First-principles data

| crystal | case | method | remark | result |
|---|---|---|---|---|
| clean Si(100)-p(2×2) asymmetric-dimer surface after addition of 13.5 F/nm² | one impact of a neutral 15 eV Ar atom, incident along the normal, aimed at a point 0.1 Å from the middle of the widest gap between the top atoms, trajectory axis 1.44 Å from F sitting 0.5 Å below the top and 0.89 Å from Si sitting 3.5 Å below the top, slab temperature 0 K, depth below the host's uppermost atom (above it counts as negative) | r2SCAN molecular dynamics | one trajectory, not a mean | projectile's kinetic energy 1.3 fs into the simulation 15.03 eV; projectile's kinetic energy 8.9 fs into the simulation 15.01 eV; projectile's kinetic energy 16.6 fs into the simulation 14.79 eV; projectile's kinetic energy 24.3 fs into the simulation 13.77 eV; projectile's kinetic energy 32.6 fs into the simulation 11.32 eV; projectile's kinetic energy 41.7 fs into the simulation 10.11 eV |
| reaction Si$_2$H$_6$* → 2 SiH$_3$* on Si-terminated CoSi$_2$(111) precovered with 9.9 Cl per nm² | 1.12 nm² surface supercell | RPBE//rev-vdW-DF2 | the surface itself rearranges; the layer has a lower arrangement that the search missed; the layer rearranges into a higher form than its reference, and a lower one may exist; may include a further rebuilding of the surface; no saddle, and the path may rise further; the reactant is unbound in this method, so this means little | maximum energy along the proposed reaction path, relative to the adsorbed reactant 4.89 eV |